LAK on r2SCAN geometries gives a Zn atom (bonded to 3 O; to 4 O without the defect; 3.85 Å from the defect) at an O vacancy (charge 0; the missing O was bonded to 1 In and 3 Zn; nearest metals Zn at 1.6 Å, In at 1.6 Å, Zn at 2.3 Å, Zn at 3.0 Å and Zn at 3.1 Å) in InGaZnO4 (amorphous, low density, 4.75 g/cm³) (remark: such values missed their lab check; a learned potential made the glass; includes a lasting rearrangement of the glass) a ⁶⁷Zn NMR quadrupolar coupling parameter C_Q of 62.4 MHz.
r2SCAN meta-GGA predicts that a Zn atom (bonded to 4 O at 1.94 to 2.05 Å) in amorphous In-Ga-Zn oxide (In:Ga:Zn = 1:1:2) (defect-free, quenched sample 1) (remark: such values missed their lab check; a learned potential made the glass) has a ⁶⁷Zn NMR quadrupolar coupling parameter C_Q of 18.0 MHz and a quadrupolar asymmetry parameter ηQ of 0.18.
HSE06 on r2SCAN geometries predicts that a Zn atom (bonded to 4 O at 1.89 to 2.13 Å) in amorphous In-Ga-Zn oxide (In:Ga:Zn = 1:1:4) (defect-free, quenched sample 1) (remark: such values missed their lab check; a learned potential made the glass; the sign means little, as η is near 1) has a ⁶⁷Zn NMR quadrupolar coupling parameter C_Q of -24.8 MHz.
HSE06 on r2SCAN geometries gives a Zn atom (bonded to 4 O at 1.90 to 2.09 Å) in amorphous In-Zn oxide (In:Zn = 1:1) (defect-free, quenched sample 4) (remark: such values missed their lab check; a learned potential made the glass) a ⁶⁷Zn NMR quadrupolar coupling parameter C_Q of -25.4 MHz.
HSE06 on r2SCAN geometries predicts that a Zn atom (bonded to 4 O at 1.95 to 2.04 Å) in amorphous In-Ga-Zn-O (In:Ga:Zn = 2:2:1) (defect-free, melt-quenched sample 4) (remark: such values missed their lab check; a learned potential made the glass) has a ⁶⁷Zn NMR quadrupolar coupling parameter C_Q of -4.5 MHz.
LAK on r2SCAN geometries gives a Zn atom (bonded to 5 O; 3.14 Å from the defect) at an O vacancy holding two H (charge +2; as one H on metal and a hydroxyl; the missing O was bonded to 2 In and 2 Zn; nearest metals In at 2.0 Å, Zn at 2.2 Å, In at 2.4 Å, Zn at 2.7 Å and Zn at 3.1 Å) in amorphous In-Ga-Zn oxide (In:Ga:Zn = 3:1:1) (remark: such values missed their lab check; a learned potential made the glass) a ⁶⁷Zn NMR quadrupolar coupling parameter C_Q of -26.7 MHz.
r2SCAN meta-GGA gives a Zn atom (bonded to 4 O; 2.89 Å from the defect) at interstitial H (charge -1; as a hydroxyl; nearest metals Zn at 2.3 Å, Zn at 2.4 Å, Ga at 2.4 Å, Zn at 2.7 Å and Zn at 2.9 Å) in amorphous In-Ga-Zn oxide (In:Ga:Zn = 1:3:6) (remark: such values missed their lab check; a learned potential made the glass; metals trap two of the electrons, and in HSE06 such forms are almost never as stable as charge +1) a ⁶⁷Zn NMR quadrupolar coupling parameter C_Q of 17.4 MHz and a quadrupolar asymmetry parameter ηQ of 0.71.
r2SCAN meta-GGA predicts that a Zn atom (bonded to 4 O; 3.12 Å from the defect) at interstitial H (charge -1; as H on metal; nearest metals Zn at 1.8 Å, In at 1.9 Å, In at 2.8 Å, Zn at 3.1 Å and Ga at 3.3 Å) in amorphous In-Ga-Zn oxide (In:Ga:Zn = 3:1:2) (remark: such values missed their lab check; a learned potential made the glass; usually not the lowest form at this charge) has a ⁶⁷Zn NMR quadrupolar coupling parameter C_Q of -15.5 MHz and a quadrupolar asymmetry parameter ηQ of 0.64.
r2SCAN with semicore states predicts that a Zn atom (bonded to 4 O at 1.90 to 2.10 Å) in amorphous In-Ga-Zn oxide (In:Ga:Zn = 2:1:2) (defect-free, quenched sample 3) (remark: such values missed their lab check; a learned potential made the glass) has a ⁶⁷Zn NMR quadrupolar coupling parameter C_Q of -24.7 MHz.
r2SCAN with semicore states predicts that a Zn atom (bonded to 4 O at 1.84 to 2.08 Å) in amorphous In-Ga-Zn-O (In:Ga:Zn = 2:1:3) (defect-free, melt-quenched sample 2) (remark: such values missed their lab check; a learned potential made the glass) has a ⁶⁷Zn NMR quadrupolar coupling parameter C_Q of -26.5 MHz.
HSE06 on r2SCAN geometries predicts that a Zn atom (bonded to 4 O; 3.52 Å from the defect) at interstitial H (charge -1; as a hydroxyl; nearest metals Zn at 2.4 Å, Zn at 2.5 Å, In at 2.6 Å, In at 2.6 Å and In at 2.8 Å) in a-InZnO (In:Zn = 1:2) (remark: such values missed their lab check; a learned potential made the glass; it may ionize in a larger cell; metals trap two of the electrons, and in HSE06 such forms are almost never as stable as charge +1; includes a lasting rearrangement of the glass) has a ⁶⁷Zn NMR quadrupolar coupling parameter C_Q of 14.3 MHz.
LAK on r2SCAN geometries predicts that a Zn atom (neighbours O at 1.94, 1.97, 2.03 and 2.15 Å; nearest metal Zn at 2.72 Å; 3.2 Å from the defect) at an O vacancy (charge +2; the missing O was bonded to 4 Zn; nearest metals Zn at 2.2 Å, Zn at 2.6 Å, Zn at 3.0 Å, Ga at 3.1 Å and Zn at 3.2 Å) in a-GaZnO (Ga:Zn = 1:2) (remark: such values missed their lab check; a learned potential made the glass) has a ⁶⁷Zn NMR quadrupolar coupling parameter C_Q of 18.9 MHz and a quadrupolar asymmetry parameter ηQ of 0.46.
r2SCAN meta-GGA gives a Zn atom (bonded to 4 O; 3.55 Å from the defect) at interstitial H (charge +1; as a hydroxyl; nearest metals Zn at 2.4 Å, Zn at 2.4 Å, Zn at 2.4 Å, Zn at 2.5 Å and Zn at 2.5 Å) in a-InZnO (In:Zn = 1:5) (remark: such values missed their lab check; a learned potential made the glass; the sign means little, as η is near 1) a ⁶⁷Zn NMR quadrupolar coupling parameter C_Q of -14.6 MHz and a quadrupolar asymmetry parameter ηQ of 0.90.
HSE06 on r2SCAN geometries predicts that a Zn atom (bonded to 4 O; 3.47 Å from the defect) at interstitial H (charge -1; as H on metal; nearest metals Ga at 1.6 Å, Ga at 2.5 Å, Zn at 2.8 Å, Zn at 2.9 Å and Zn at 3.4 Å) in amorphous In-Ga-Zn-O (In:Ga:Zn = 1:3:2) (remark: such values missed their lab check; a learned potential made the glass; usually not the lowest form at this charge; includes a lasting rearrangement of the glass) has a ⁶⁷Zn NMR quadrupolar coupling parameter C_Q of -19.7 MHz.
r2SCAN with semicore states gives a Zn atom (bonded to 4 O at 1.94 to 2.14 Å) in amorphous In-Ga-Zn oxide (In:Ga:Zn = 3:2:1) (defect-free, quenched sample 1) (remark: such values missed their lab check; a learned potential made the glass) a ⁶⁷Zn NMR quadrupolar coupling parameter C_Q of 32.1 MHz.
r2SCAN meta-GGA gives a Zn atom (bonded to 4 O; 2.28 Å from the defect) at interstitial H (charge +1; as a hydroxyl; nearest metals Ga at 2.3 Å, Zn at 2.3 Å, Ga at 2.4 Å, Ga at 2.6 Å and Zn at 2.8 Å) in amorphous Ga-Zn oxide (Ga:Zn = 1:1) (remark: such values missed their lab check; a learned potential made the glass; the sign means little, as η is near 1) a ⁶⁷Zn NMR quadrupolar coupling parameter C_Q of 15.6 MHz and a quadrupolar asymmetry parameter ηQ of 0.96.